Calculated properties

Task: estimate the optB88-vdW//rev-vdW-DF2 result for SiH₂Cl* on Mo(111) (remark: the same calculation in rev-vdW-DF2 missed its lab check).
Answer: formation energy referenced to gas-phase SiH₄, HCl and H₂ -3.47 eV

Task: estimate the DFT-HSE06 result for F on O's site in amorphous InGaZnO4 of low density (5.53 g/cm³) (mean over 3 sites with 2 In + 1 Zn around the defect's anion, Fermi level at the conduction band minimum, against ½F2 and ½O2) (remark: a learned potential made the glass; not checked against measurements).
Answer: formation energy in charge state +1 -1.16 eV